Computed values

We ran optB88-vdW//rev-vdW-DF2 on the bond-breaking step that turns adsorbed SiCl₂F₂ into adsorbed SiCl₂F plus fluorine adatom on Si/Ti-terminated Ti₅Si₃(0001) (remark: the same calculation in rev-vdW-DF2 missed its lab check; the program warned about an electronic state; the barrier may be too low, as DFT didn't follow the whole path; it probably has a faster way to split) and found that its activation barrier from the adsorbed reactant is 0.19 eV and its energy of the transition state relative to the gas-phase reactant is -2.00 eV.
We ran r²SCAN+rVV10//rev-vdW-DF2 on Al(CH₃)ClI* → Al(CH₃)Cl* + I* on Al/Cu-terminated θ-CuAl₂(101) (remark: the same calculation in rev-vdW-DF2 missed its lab check) and found that its activation barrier from the adsorbed reactant is 0.12 eV and its energy of the transition state relative to the gas-phase reactant is -1.69 eV.
We ran RPBE//rev-vdW-DF2 on the reaction Al(N(CH3)2)2(iPr-amd)* → Al(N(CH3)2)(iPr-amd)* + N(CH3)2* on Al/Cu-terminated η2-CuAl(001) (axes b < c < a) (iPr-amd: N,N'-diisopropylacetamidinate) and found that its activation barrier from the adsorbed reactant is 0.46 eV and its energy of the transition state relative to the gas-phase reactant is 0.10 eV.
We ran optB88-vdW//rev-vdW-DF2 on the reaction Rh(CH2CHCHCH2)(Cp)* → Rh(CH2CHCHCH2)* + (Cp)* on Rh(111) precovered with 10.2 O per nm² (1.57 nm² cell) (remark: the same calculation in rev-vdW-DF2 missed its lab check on clean surfaces' barriers; an adsorbate's ring lies on the surface, and has nearly left its metal; the saddle has no imaginary mode on a rigid slab) and found that its activation barrier from the adsorbed reactant is 0.14 eV.
We ran optB88-vdW//rev-vdW-DF2 on the decomposition of adsorbed BH₂N(C(CH₃)(NCH₃))(CH₃) to adsorbed N,N'-dimethylacetamidinate and adsorbed BH₂ over Cu(111) (Me-amd: N,N'-dimethylacetamidinate) (remark: the same calculation in rev-vdW-DF2 missed its lab check; a lower, chelated state may have been missed) and found that its activation barrier from the adsorbed reactant is 1.11 eV.
When N₂O(ads) → N₂(ads) + O(ads) on Mo(110) at a CO precoverage of 10.7 nm⁻² (1.12 nm² cell) is calculated with optB88-vdW//rev-vdW-DF2 (remark: the same calculation in rev-vdW-DF2 missed its lab check on clean surfaces' barriers; an adsorbed state may be short-lived; the layer rearranges into a higher form than its reference, and a lower one may exist), the activation barrier from the adsorbed reactant is 0.11 eV.
When the reaction Si2H6* → SiH3SiH2* + H* on Si-terminated CoSi2(111) precovered with 4.0 (Cp) per nm² (1.49 nm² cell) is calculated with optB88-vdW//rev-vdW-DF2 (remark: the same calculation in rev-vdW-DF2 missed its lab check on clean surfaces' barriers; the layer has a lower arrangement that the search missed), the activation barrier from the adsorbed reactant is 1.19 eV and the energy of the transition state relative to the gas-phase reactant is 0.65 eV.
We ran r²SCAN+rVV10//rev-vdW-DF2 on the reaction Ru(Me-amd)2(CO)2* → Ru(CH3NC(CH3)NCH2)(Me-amd)(CO)2* + H* on Ru(10-15) precovered with 1.8 Me-amd per nm² (1.69 nm² cell, Me-amd: N,N'-dimethylacetamidinate) (remark: the same calculation in rev-vdW-DF2 missed its lab check on clean surfaces' barriers) and found that its activation barrier from the adsorbed reactant is 0.76 eV and its energy of the transition state relative to the gas-phase reactant is -4.04 eV.